{"formula": "elementary step AlCl3* + CuI* → AlCl3I* + Cu* on Al-terminated θ-CuAl2(001)", "xc": "harmonic transition-state theory on RPBE//rev-vdW-DF2", "log10 of the forward rate constant in s⁻¹ (200 °C, per site at unit coverages)": 1.7, "log10 of the forward rate constant in s⁻¹ (300 °C, per site at unit coverages)": 3.5, "log10 of the forward rate constant in s⁻¹ (400 °C, per site at unit coverages)": 4.8}
{"formula": "MoCl4* + B* → MoCl3* + BCl* on Mo(110)", "xc": "harmonic transition-state theory on RPBE//rev-vdW-DF2", "remark": "further bonds break past the saddle", "log10 of the forward rate constant in s⁻¹ (200 °C, per site at unit coverages)": 3.5, "log10 of the forward rate constant in s⁻¹ (300 °C, per site at unit coverages)": 5.2, "log10 of the forward rate constant in s⁻¹ (400 °C, per site at unit coverages)": 6.4, "log10 of the backward rate constant in s⁻¹ (300 °C, per site at unit coverages)": 8.3}
{"formula": "surface reaction Ta(NH)Br(a) → Ta(NH)(a) + Br(a) on the N termination of ε-TaN(10-11)", "xc": "harmonic transition-state theory on r2SCAN+rVV10//rev-vdW-DF2", "remark": "the same calculation in rev-vdW-DF2 missed its lab check on barriers", "log10 of the forward rate constant in s⁻¹ (200 °C)": 7.1, "log10 of the forward rate constant in s⁻¹ (300 °C)": 8.0, "log10 of the forward rate constant in s⁻¹ (400 °C)": 8.7, "log10 of the backward rate constant in s⁻¹ (300 °C, per site at unit coverages)": 10.0}
{"formula": "reaction Nb(N(CH3)2)2* → Nb(N(CH3)2)* + N(CH3)2* on Si-terminated NbSi2(10-12)", "xc": "harmonic transition-state theory on optB88-vdW//rev-vdW-DF2", "remark": "the same calculation in rev-vdW-DF2 missed its lab check on barriers", "log10 of the forward rate constant in s⁻¹ (200 °C)": 8.6, "log10 of the forward rate constant in s⁻¹ (300 °C)": 9.6, "log10 of the forward rate constant in s⁻¹ (400 °C)": 10.3, "log10 of the backward rate constant in s⁻¹ (300 °C, per site at unit coverages)": 7.1}
{"formula": "dissociation of adsorbed SiCl4 into SiCl3* and Cl* on Si-terminated t-WSi2(112) (tetragonal)", "xc": "harmonic transition-state theory on rev-vdW-DF2", "remark": "this method missed its lab check on barriers; the saddle is mainly another motion than the bond's breaking", "log10 of the forward rate constant in s⁻¹ (200 °C)": 7.7, "log10 of the forward rate constant in s⁻¹ (300 °C)": 8.5, "log10 of the forward rate constant in s⁻¹ (400 °C)": 9.1, "log10 of the backward rate constant in s⁻¹ (300 °C, per site at unit coverages)": -4.9, "log10 of the reaction probability per collision from the gas (300 °C)": -4.0}
{"formula": "decomposition of surface-bound RhHCl2 to surface-bound RhCl2 and hydrogen adatom on Rh(111)", "xc": "harmonic transition-state theory on rev-vdW-DF2", "remark": "this method missed its lab check on barriers", "log10 of the forward rate constant in s⁻¹ (200 °C)": 13.0, "log10 of the forward rate constant in s⁻¹ (300 °C)": 13.0, "log10 of the forward rate constant in s⁻¹ (400 °C)": 13.0, "log10 of the backward rate constant in s⁻¹ (300 °C, per site at unit coverages)": 12.4}
{"formula": "the reaction HfCl4* + H* → HfCl3* + HCl* on Hf/N-terminated HfN(100)", "xc": "harmonic transition-state theory on optB88-vdW//rev-vdW-DF2", "remark": "the same calculation in rev-vdW-DF2 missed its lab check on barriers; the program warned about an electronic state; freeing the products takes more than this barrier; probably too high; only an estimate, as no saddle converged; a reactant or product has no intact minimum", "log10 of the forward rate constant in s⁻¹ (200 °C, per site at unit coverages)": -17.6, "log10 of the forward rate constant in s⁻¹ (300 °C, per site at unit coverages)": -11.9, "log10 of the forward rate constant in s⁻¹ (400 °C, per site at unit coverages)": -7.9}
{"formula": "transfer of one H atom from adsorbed cyclo[CH2CH2CH2CH2CH2CH2] to the surface, giving cyclo[CH2CH2CH2CH2CH2CH]*, on the silicon-terminated (110) facet of Mo3Si", "xc": "harmonic transition-state theory on RPBE//rev-vdW-DF2", "remark": "the barrier may be too low, as DFT didn't follow the whole path; the reactant is unbound in this method, so this means little", "log10 of the forward rate constant in s⁻¹ (200 °C)": -3.4, "log10 of the forward rate constant in s⁻¹ (300 °C)": -0.7, "log10 of the forward rate constant in s⁻¹ (400 °C)": 1.2}
{"formula": "RuCl4* + H* → RuCl3* + HCl* on Ru(0001)", "xc": "harmonic transition-state theory on RPBE//rev-vdW-DF2", "remark": "probably too high; only an estimate, as no saddle converged", "log10 of the forward rate constant in s⁻¹ (200 °C, per site at unit coverages)": -2.1, "log10 of the forward rate constant in s⁻¹ (300 °C, per site at unit coverages)": 1.2, "log10 of the forward rate constant in s⁻¹ (400 °C, per site at unit coverages)": 3.5}
{"formula": "formation of Cl* and H* from HCl* on the Si-terminated (021) plane of C49-type TiSi2 (axis convention a < c < b)", "xc": "harmonic transition-state theory on RPBE//rev-vdW-DF2", "log10 of the forward rate constant in s⁻¹ (200 °C)": 10.4, "log10 of the forward rate constant in s⁻¹ (300 °C)": 10.6, "log10 of the forward rate constant in s⁻¹ (400 °C)": 10.8, "log10 of the backward rate constant in s⁻¹ (300 °C, per site at unit coverages)": 0.7, "log10 of the reaction probability per collision from the gas (300 °C)": -3.7}
{"formula": "H abstraction from N2H4* by Me-amd* yielding NH2NH* and HMe-amd* on the (111) surface of iridium", "case": "HMe-amd: N,N'-dimethylacetamidine, Me-amd: N,N'-dimethylacetamidinate", "xc": "harmonic transition-state theory on optB88-vdW//rev-vdW-DF2", "remark": "the same calculation in rev-vdW-DF2 missed its lab check on barriers; the barrier may be too low, as DFT didn't follow the whole path", "log10 of the forward rate constant in s⁻¹ (200 °C, per site at unit coverages)": 6.2, "log10 of the forward rate constant in s⁻¹ (300 °C, per site at unit coverages)": 7.2, "log10 of the forward rate constant in s⁻¹ (400 °C, per site at unit coverages)": 7.9, "log10 of the backward rate constant in s⁻¹ (300 °C, per site at unit coverages)": 8.5}
{"formula": "the reaction SiClN(CH3)2* → N(CH3)2* + SiCl* on Si-terminated CoSi2(111)", "xc": "harmonic transition-state theory on r2SCAN+rVV10//rev-vdW-DF2", "remark": "the same calculation in rev-vdW-DF2 missed its lab check on barriers", "log10 of the forward rate constant in s⁻¹ (200 °C)": 8.0, "log10 of the forward rate constant in s⁻¹ (300 °C)": 8.9, "log10 of the forward rate constant in s⁻¹ (400 °C)": 9.5, "log10 of the backward rate constant in s⁻¹ (300 °C, per site at unit coverages)": 7.7}
{"formula": "the reaction cyclo[CH(SiH3)CHCHCHCH]* → (Cp)* + SiH3* on Si-terminated TiSi(210) (axes b < c < a)", "xc": "harmonic transition-state theory on r2SCAN+rVV10//rev-vdW-DF2", "remark": "the same calculation in rev-vdW-DF2 missed its lab check on barriers", "log10 of the forward rate constant in s⁻¹ (200 °C)": 8.9, "log10 of the forward rate constant in s⁻¹ (300 °C)": 9.7, "log10 of the forward rate constant in s⁻¹ (400 °C)": 10.3, "log10 of the backward rate constant in s⁻¹ (300 °C, per site at unit coverages)": 4.3, "log10 of the reaction probability per collision from the gas (300 °C)": 0.0}
{"formula": "SiH3Cl* dissociation to SiH3* + Cl* on Si-terminated PtSi(011) (cell axes ordered b < a < c)", "xc": "harmonic transition-state theory on optB88-vdW//rev-vdW-DF2", "remark": "the same calculation in rev-vdW-DF2 missed its lab check on barriers", "log10 of the forward rate constant in s⁻¹ (200 °C)": 6.5, "log10 of the forward rate constant in s⁻¹ (300 °C)": 7.4, "log10 of the forward rate constant in s⁻¹ (400 °C)": 8.0, "log10 of the backward rate constant in s⁻¹ (300 °C, per site at unit coverages)": -3.5, "log10 of the reaction probability per collision from the gas (300 °C)": -4.3}
{"formula": "reaction SiCH3* + H* → CH4* + Si* on Si-terminated hexagonal MoSi2(10-11)", "xc": "harmonic transition-state theory on RPBE//rev-vdW-DF2", "log10 of the forward rate constant in s⁻¹ (200 °C, per site at unit coverages)": -8.6, "log10 of the forward rate constant in s⁻¹ (300 °C, per site at unit coverages)": -4.8, "log10 of the forward rate constant in s⁻¹ (400 °C, per site at unit coverages)": -2.1, "log10 of the backward rate constant in s⁻¹ (300 °C, per site at unit coverages)": -4.8}
{"formula": "the reaction Ti(CH3C(CH2)CH3)CpCl2* → TiCpCl2* + CH3C(CH2)CH3* on Al-terminated γ-TiAl(110)", "xc": "harmonic transition-state theory on RPBE//rev-vdW-DF2", "remark": "may include the slab's own magnetism; no saddle, as the path falls straight to the products", "log10 of the forward rate constant in s⁻¹ (200 °C)": 11.4, "log10 of the forward rate constant in s⁻¹ (300 °C)": 11.7, "log10 of the forward rate constant in s⁻¹ (400 °C)": 12.0, "log10 of the backward rate constant in s⁻¹ (300 °C, per site at unit coverages)": 1.3}
{"formula": "reaction Hhfac* → hfac* + H* on Cu(111)", "case": "Hhfac: hexafluoroacetylacetone (enol), hfac: hexafluoroacetylacetonate", "xc": "harmonic transition-state theory on RPBE//rev-vdW-DF2", "remark": "the reactant is unbound in this method, so this means little", "log10 of the forward rate constant in s⁻¹ (200 °C)": 3.7, "log10 of the forward rate constant in s⁻¹ (300 °C)": 5.4, "log10 of the forward rate constant in s⁻¹ (400 °C)": 6.6}
{"formula": "dissociation of cyclo[CH2CH2CH2CH2CH]* into cyclo[CH2CH2CH2CHCH]* and H* on the Ni-terminated (100) slab of δ-Ni2Si (b < a < c)", "xc": "harmonic transition-state theory on rev-vdW-DF2", "remark": "this method missed its lab check on barriers", "log10 of the forward rate constant in s⁻¹ (200 °C)": 13.0, "log10 of the forward rate constant in s⁻¹ (300 °C)": 13.1, "log10 of the forward rate constant in s⁻¹ (400 °C)": 13.1, "log10 of the backward rate constant in s⁻¹ (300 °C, per site at unit coverages)": 9.1}
{"formula": "*AlHI2 → *AlI2 + *H on the Al/Ni-terminated NiAl(110) facet", "xc": "harmonic transition-state theory on RPBE//rev-vdW-DF2", "log10 of the forward rate constant in s⁻¹ (200 °C)": 13.0, "log10 of the forward rate constant in s⁻¹ (300 °C)": 13.1, "log10 of the forward rate constant in s⁻¹ (400 °C)": 13.1, "log10 of the backward rate constant in s⁻¹ (300 °C, per site at unit coverages)": 11.5, "log10 of the reaction probability per collision from the gas (300 °C)": 0.0}
{"formula": "cleavage of Ir(C2H4)2* into Ir(C2H4)* and C2H4* on IrSi(011) terminated by Si (axis convention b < a < c)", "xc": "harmonic transition-state theory on r2SCAN+rVV10//rev-vdW-DF2", "remark": "the same calculation in rev-vdW-DF2 missed its lab check on barriers; only an estimate, as no saddle converged", "log10 of the forward rate constant in s⁻¹ (200 °C)": 0.2, "log10 of the forward rate constant in s⁻¹ (300 °C)": 2.8, "log10 of the forward rate constant in s⁻¹ (400 °C)": 4.7, "log10 of the backward rate constant in s⁻¹ (300 °C, per site at unit coverages)": 4.2}
{"formula": "reaction CoCp2* → Co(Cp)* + (Cp)* on Co(0001)", "xc": "harmonic transition-state theory on rev-vdW-DF2", "remark": "this method missed its lab check on barriers; it probably has a faster way to split; the saddle is mainly another motion than the bond's breaking", "log10 of the forward rate constant in s⁻¹ (200 °C)": 3.2, "log10 of the forward rate constant in s⁻¹ (300 °C)": 4.7, "log10 of the forward rate constant in s⁻¹ (400 °C)": 5.8, "log10 of the backward rate constant in s⁻¹ (300 °C, per site at unit coverages)": -9.5, "log10 of the reaction probability per collision from the gas (300 °C)": -1.2}
{"formula": "reaction Ti(N(CH3)2)2Cl2* + H* → Ti(N(CH3)2)2Cl* + HCl* on Al-terminated Al3Ti(110)", "xc": "harmonic transition-state theory on r2SCAN+rVV10//rev-vdW-DF2", "remark": "the same calculation in rev-vdW-DF2 missed its lab check on barriers", "log10 of the forward rate constant in s⁻¹ (200 °C, per site at unit coverages)": -7.2, "log10 of the forward rate constant in s⁻¹ (300 °C, per site at unit coverages)": -3.6, "log10 of the forward rate constant in s⁻¹ (400 °C, per site at unit coverages)": -1.0, "log10 of the backward rate constant in s⁻¹ (300 °C, per site at unit coverages)": 6.6}
{"formula": "reaction NiCp(NO)* → Ni(NO)* + (Cp)* on Si-terminated NiSi2(111)", "xc": "harmonic transition-state theory on rev-vdW-DF2", "remark": "this method missed its lab check on barriers", "log10 of the forward rate constant in s⁻¹ (200 °C)": 10.9, "log10 of the forward rate constant in s⁻¹ (300 °C)": 11.3, "log10 of the forward rate constant in s⁻¹ (400 °C)": 11.6, "log10 of the backward rate constant in s⁻¹ (300 °C, per site at unit coverages)": 9.7, "log10 of the reaction probability per collision from the gas (300 °C)": 0.0}
{"formula": "reaction Ru(dmbd)(CO)3* → Ru(CH3C(CH)C(CH2)CH3)(CO)3* + H* on Ru/Si-terminated CsCl-type RuSi(110) precovered with 1.2 dmbd per nm²", "case": "1.7 nm² cell, dmbd: 2,3-dimethylbutadiene", "xc": "harmonic transition-state theory on RPBE//rev-vdW-DF2", "remark": "may be too fast, as any rise to the separated fragments isn't counted; the reactant is unbound in this method, so this means little", "log10 of the forward rate constant in s⁻¹ (200 °C)": -4.3, "log10 of the forward rate constant in s⁻¹ (300 °C)": -1.3, "log10 of the forward rate constant in s⁻¹ (400 °C)": 0.8}